- zinc-blende ZnSe (F-43m), As on Se's site, net spin 0 μB at charge +1 and 1 μB at charge 0: HSE (remark: one vibration describes it poorly; from an extrapolated curve; such barriers missed their lab check, and real ones can be far lower) classical capture barrier from the configuration-coordinate curves (hole capture at charge 0) 0.18 eV